Simulation summary

Formula, Case, Functional, Result
transition state of the gas-phase abstraction Ir(acac)(CO)2 + O → Ir(CH3C(O)CHC(CH2)O)(CO)2 + OH, "triplet path, step 1 of 2; acac: acetylacetonate", ωB97X-D3(BJ), imaginary-mode wavenumber (magnitude) 1632 cm-1; net Hirshfeld charge on the first reactant moiety 0.12 e; net unpaired spin population on the atoms from the first reactant 0.52
the transition state of the gas-phase ligand exchange SiH2ClCH3 + SiH4 → SiH3Cl + SiH3CH3, singlet path, ωB97X-D3(BJ), imaginary-mode wavenumber (magnitude) 371 cm-1; interatomic distance of the additional Si···Si contact between the reactants 2.60 Å; Mayer bond index of the additional Si–Si bond between the reactant fragments 0.35; net Hirshfeld charge on the first reactant moiety 0.02 e